crystal  functional  formation energy [eV/atom]  lab value
wurtzite beryllium monosulfide  r²SCAN  -1.21  BeS (F-43m): formation enthalpy = -234 kJ/mol (298 K)